Calculated properties

## clean Cu(111), reaction Hf(NMe2)4 → Hf(NMe2)3* + NMe2* (Hf(NMe2)4 = tetrakis(dimethylamido)hafnium) at a full inhibitor layer of ethanol (bound by EtOH → C2H5O* + ½ H2; 4.7 per nm²), less one molecule per cell,, 1.48 nm² cell, gas at 10 Pa
transition-state theory on r2SCAN+rVV10 results
remark: not checked against measurements; a product has no bond to the surface, and might desorb; an unconfirmed saddle; includes a rearrangement of the surface; the inhibitors move aside, over an unknown barrier; the product can fall back, so it assumes a further step that takes 1 s; with estimated vibrations
log10 of the net turnover frequency in s⁻¹ at 150 °C, neglecting competing reactions: -7.2
log10 of the net turnover frequency in s⁻¹ at 250 °C, neglecting competing reactions: -9.4
log10 of the net turnover frequency in s⁻¹ at 350 °C, neglecting competing reactions: -10.8

## Ru interstitial in a-In2O3, charge +4, mean over cells' lowest sites
DFT-r2SCAN results
remark: a learned potential made the glass; charge or spin leaves the guest in some cells; an electronic state is unsure
net atomic charge of Ru from Bader analysis: 1.93 e
total magnetic moment: 2 Bohr magnetons

## 2×1-reconstructed Si(001) with rebonded SB steps and no spectator adsorbates, reaction CH3* + H* → CH4(g) (recombinative desorption) at two neighbouring rebonded atoms at a step's foot (Si-CH3 and Si-H), 4.73 nm² cell
RPBE//r2SCAN+rVV10 results
remark: not checked against measurements; other bonds change too; the steps were kept buckled, though a level form with spins is lower in some methods
energy required to desorb the gaseous product: -0.04 eV

## amorphous indium gallium zinc oxide with an atomic ratio of In:Ga:Zn = 2:2:1, Ga atom (bonded to 5 O; 2.70 Å from the defect) at interstitial H (charge -1; as a hydroxyl; nearest metals Zn at 2.3 Å, Zn at 2.4 Å, Ga at 2.7 Å, Zn at 2.7 Å and Ga at 2.7 Å)
HSE06 on r2SCAN geometries results
remark: such values missed their lab check; a learned potential made the glass; the structure isn't a minimum in HSE06; metals trap two of the electrons, and in HSE06 such forms are almost never as stable as charge +1; the sign means little, as η is near 1
nuclear quadrupole coupling constant C_Q of ⁷¹Ga: -22.1 MHz

## polar Pca2₁ phase of ZrO2 with 3.12 cat.% Ca and compensating vacancies on 1.56% of O sites, clamped to the polar phase's (001) plane at -1% biaxial strain, in its own lowest orientation, one quasi-random Zr31CaO63 cell
r2SCAN+rVV10 results
V per cation: 33.61 Å3
half the trace of the in-plane stress tensor (tensile positive): -4.6 GPa

## amorphous indium gallium zinc oxide with an atomic ratio of In:Ga:Zn = 1:3:2, O atom (bonded to 1 In and 2 Ga at 1.81 to 2.18 Å), defect-free, quenched sample 4
HSE06 on r2SCAN geometries results
remark: such values missed their lab check; a learned potential made the glass
¹⁷O C_Q: 5.55 MHz

## an extra Cl atom in amorphous Ta2N, mean over cells, without zero-point energy
RPBE on rescaled r2SCAN geometries results
remark: not checked against measurements; the glass itself settled at a site, which makes this unsure; a saddle's energy may be too low, if the glass itself settled; a most stable site has a host atom moved to another place, and a lower one may have been missed; an unconverged hop may be higher; a cell of the glass isn't fully settled; for H in metallic glasses such barriers are mostly above the measured ones; a learned potential made the glass
diffusion activation energy ED: 3.48 eV

## gas-phase dissociative ionization e⁻ + InMe3(PH3) → InMe2(PH3) + CH3⁺ + 2 e⁻
B2GP-PLYP-D3(BJ)//ωB97X-D3(BJ) results
remark: not checked against measurements
thermochemical threshold Eth(0 K): 12.50 eV

## zinc-blende Si0.5Ge0.5 (F-43m, No. 216), K interstitial migration, an ordered alloy, path: the lowest for long-range travel, charge +1
DFT-PBEsol results
remark: a rival form or path lies close; not checked against measurements
pressure derivative of the migration barrier, dE_m/dP: 3.2 Å3
dE_m/dε for in-plane biaxial strain, (001) plane (ε > 0 in tension): -20 meV/%
minimum strain derivative of the migration barrier over orientations, uniaxial stress along [110] (tensile strain positive): -73 meV/%
maximum strain derivative of the migration barrier over orientations, uniaxial stress along [110] (tensile strain positive): 54 meV/%

## alpha-alumina, S substitutional on O, net spin 1 μB at charge +3 and 0 μB at charge +2, in a metastable form at charge +2
DFT-r2SCAN results
remark: it has rearranged away from the named sites; one charge is never the lowest (negative U); one vibration describes it poorly; such barriers missed their lab check, and real ones can be far lower
Marcus barrier height for electron trapping at the defect with charge +3: 1.91 eV
height of the crossing point above the initial-state minimum in the configuration coordinate diagram, hole capture at q = +2: 0.10 eV
Marcus hole-capture barrier, q = +2: 0.14 eV

## SiO2 on Si(001) under 1.5% biaxial tension, Si atom (bonded to 1 O at 1.68 Å and 3 Si at 2.33 to 2.40 Å; 2.0 Å into the Si from the interface) in a stack
r2SCAN ΔSCF on HSE06 geometries results
remark: atoms' shifts narrowly missed their lab check; one small model of the interface; the frozen core made Si's shifts 12% too large in test molecules
core-level shift (CLS) of Si 2p from its mean binding energy at interior sites of the silicon layer: 0.73 eV

## (-122) twin plane in monoclinic HfO2
DFT-HSE06 results
remark: from thin grains and few k-points, so it can be tenths of an eV off; the two grains' band edges are offset, which narrows the gap
calculated Eg: 5.45 eV
highest occupied level minus bulk valence band maximum: 0.03 eV
lowest empty level relative to the bottom of the bulk conduction band: 0.08 eV